Computed values

We ran r2SCAN on in-plane migration of the substitutional P plus Al-site vacancy pair along the Σ3 (112)[1-10] symmetric tilt boundary of IrAl with the CsCl structure (remark: not checked against measurements) and found that its segregation energy from the same defect in bulk IrAl (negative if bound) is -1.11 eV.